First-principles data

Task: estimate the r2SCAN result for K₂Zn(SeO₃)₂ [R-3m] (at 300 kelvin).
Answer: median free path (heat carriers) 4.5 nm, median speed (heat carriers) 2.5 km/s and median lifetime (heat carriers) 1.8 ps

Task: estimate the r2SCAN result for MnInCrS₄ [Imma] (at 300 kelvin).
Answer: median free path (heat carriers) 160 nm, median speed (heat carriers) 2.8 km/s and median lifetime (heat carriers) 47 ps

Q: What does r2SCAN+U give for Ni₂InSbO₆ [R3] (at 600 kelvin)?
A: The median free path (heat carriers) is 39 nm, the median speed (heat carriers) is 3.3 km/s and the median lifetime (heat carriers) is 9.6 ps.

Task: estimate the r2SCAN result for orthorhombic LaScO3 [Pnma] (at 600 K).
Answer: median free path (heat carriers) 31 nm, median speed (heat carriers) 3.2 km/s and median lifetime (heat carriers) 8.3 ps